## HgMgS2 (R3m), uniaxial [11-20] strain of -2.4%
PET-MAD-S 1.6 (machine-learned potential) results
min. optical phonon freq. at Γ (imag. as negative): 44.84 cm⁻¹

## CdO3Zn2 (P6_3mc)
PET-OMat-S (machine-learned potential) results
volume per atom: 13.8 Å3/atom

## C2CoNiO6 (R-3)
PBE results
me*: 3.13 m₀

## Al3As2Sb (P3m1)
SCAN results
volume per atom: 24.9 Å3/atom